an O vacancy near the interface of amorphous La2O3 on amorphous HfO2, 3.5 Å into the amorphous La2O3 from interface 2, at a site bonded to 4 La by r²SCAN (remark: one site in one model; the glass itself may hold the carrier; a nearby site is lower; a lower state of another sort isn't counted; not converged with the cell's size; a lower structure may be missing; the same calculation in HSE06 missed its lab check) -> (+2/+1) charge transition level above the VBM of amorphous La<sub>2</sub>O<sub>3</sub> 2.87 eV